Simulation summary

InN4Sc2Y (Cmmm), cadmium incorporated on the indium sublattice (CdIn), 1 out of 6; AM05; net spin magnetic moment per cell 0.927 μ_B; highest spin magnetic moment among all atomic sites 0.093 μ_B
NiSe2O5 (C2/c), Ga substituting for Ni, 1 in 4; r2SCAN+rVV10; net spin magnetic moment per cell 1 μ_B; highest spin magnetic moment among all atomic sites 1.702 μ_B
CdPb2SeTe2 (P-3m1), arsenic incorporated on the tellurium sublattice (AsTe), 1 out of 8; DFT-r2SCAN (remark: doubtful: the moment doesn't fit the electron count, so bands are partly filled on this k-mesh); net spin magnetic moment per cell 0.889 μ_B; highest spin magnetic moment among all atomic sites 0.153 μ_B
O8P2RuSr (C2/m), germanium incorporated on the phosphorus sublattice (GeP), 1 out of 6; r2SCAN+D3(BJ)-ATM; net spin magnetic moment per cell 7 μ_B; highest spin magnetic moment among all atomic sites 1.429 μ_B